RPBE//rev-vdW-DF2 gives the reaction CH3NH* → CH2NH* + H* on N-terminated ε-TaN(10-11) (remark: not checked against measurements) a reaction energy with each species adsorbed separately of -0.58 eV.
rev-vdW-DF2 gives the step in which adsorbed CCHCCHCHO and adsorbed O react to give adsorbed CCHCCHCO and adsorbed OH on Ru(0001) (remark: not checked against measurements) a reaction energy with each species adsorbed separately of 0.37 eV.
optB88-vdW//rev-vdW-DF2 gives bond scission in SiH2N(CH3)2* yielding SiHN(CH3)2* + H* on hexagonal MoSi2(10-11) terminated by Si atoms (remark: not checked against measurements; the surface itself rearranges) a reaction energy with each species adsorbed separately of -0.51 eV.
optB88-vdW//rev-vdW-DF2 predicts that H atom transfer from adsorbed H2O to the Si-terminated C54-TiSi2(111) surface, leaving OH* (remark: not checked against measurements) has a reaction energy with each species adsorbed separately of -0.79 eV.
rev-vdW-DF2 predicts that the step in which adsorbed CH3CH2CO and adsorbed O react to give adsorbed CH3CHCO and adsorbed OH on Co(0001) (remark: not checked against measurements) has a reaction energy with each species adsorbed separately of 0.37 eV.
HSE06-D3(BJ)//r²SCAN+rVV10 gives the reaction Cl* + SiMe3(NMe2) → NMe2* + SiMe3Cl (SiMe3(NMe2) = (dimethylamino)trimethylsilane) on chlorinated m-HfO2(-111) (2.3 terminal Cl/nm², 6.9 bridging Cl/nm²) (1.31 nm² periodic slab model) (remark: not checked against measurements; includes the strain of a crowded layer) an energy change of reaction from isolated reactants to adsorbed products of 0.07 eV, a net reaction energy with reactants and products at infinite separation of 0.57 eV and a ΔE_des (gaseous product) of 0.50 eV.
RPBE//rev-vdW-DF2 predicts that the step in which adsorbed MoO2Cl2 and adsorbed H react to give adsorbed MoO2Cl and adsorbed HCl on Mo(321) (remark: this method puts whole depositions too far uphill) has a reaction energy with each species adsorbed separately of 2.05 eV.
rev-vdW-DF2//r²SCAN+rVV10 gives the etch step *NH2 + *NH → *N + NH3(g) (NH3 forming from NH2 and a neighbouring NH; once the site has reacted with 3 HF) on bare (10-10) facet of AlN (in-plane supercell area: 0.93 nm2) (remark: not checked against measurements; the initial surface may have a lower form) a reaction energy to the separated products of 4.52 eV and a reaction energy with the adsorbed products as the final state of 2.63 eV.
HSE06-D3(BJ)//r²SCAN+rVV10 gives the ligand transfer O* + NbF5 → O-NbF4* + F*, which hands F to a top Cu atom (originally bonded to 1 O) on bare (111) facet of Cu2O (in-plane supercell area: 1.24 nm2) (remark: not checked against measurements) a reaction energy from the separated reactants to the product of -0.79 eV.
rev-vdW-DF2//r²SCAN+rVV10 predicts that the reaction HfCp2Cl2 → Hf(C5H5)2Cl* + Cl* (HfCp2Cl2 = dichlorobis(cyclopentadienyl)hafnium) on pristine Cu(111) (0.88 nm² periodic slab model) (remark: not checked against measurements) has an energy change of reaction from isolated reactants to adsorbed products of -0.37 eV.
rev-vdW-DF2 gives the elementary step SiF2N(CH3)2* + * → N(CH3)2* + SiF2* on Si-terminated NbSi2(10-12) (remark: not checked against measurements) a reaction energy with each species adsorbed separately of 0.35 eV.
r²SCAN+rVV10//rev-vdW-DF2 predicts that the reaction Hf(N(CH3)2)* → Hf* + N(CH3)2* on Hf/N-terminated HfN(100) (remark: this method puts whole depositions too far uphill; the program warned about an electronic state) has a reaction energy with each species adsorbed separately of 0.87 eV.
rev-vdW-DF2 gives the reaction Ti(Cp)* → Ti* + (Cp)* on Al-terminated γ-TiAl(110) (remark: this method puts whole depositions too far uphill) a reaction energy with each species adsorbed separately of 2.11 eV.
HSE06-D3(BJ)//r²SCAN+rVV10 predicts that the reaction NH2* + H* → NH3(g) (recombinative desorption) at two neighbouring top atoms (Ga-NH2 and Ga-H) on otherwise H-covered GaN(0001), strained by −3.0% in its plane (H on three top atoms in four, 0.99 nm² cell) (remark: not checked against measurements; the surface rearranged as it relaxed) has a reaction energy to the separated products of 3.09 eV, a ΔE(ads. products), pre-desorption reaction energy of 1.37 eV and a desorption energy of the volatile product of 1.71 eV.
HSE06-D3(BJ)//r²SCAN+rVV10 gives the reaction B(C2H5)2* → BC2H5* + H* + C2H4(g) (β-hydride elimination; the group's β H atom goes to a surface Si atom that is two bonds from its site) at the two atoms of one dimer (Si-B(C2H5)2 and Si-H) on otherwise clean silicon (001)-(2×1) surface (2.36 nm² simulation cell) (remark: not checked against measurements; its electronic state is in doubt) a reaction energy to the separated products of 2.58 eV.
rev-vdW-DF2 predicts that the elementary step Ti(NH)Br3* → Ti(NH)Br2* + Br* at the N/Ti-terminated (100) surface of TiN (remark: this method puts whole depositions too far uphill) has a reaction energy with each species adsorbed separately of 0.48 eV.